Computed values

Formula, Space group, Functional, Magnetic moment [μB per atom]
Tl₂CuO₄, #64, r2SCAN, 0.00
LiPdAu2Sn4, P63mc, r2SCAN, 0.00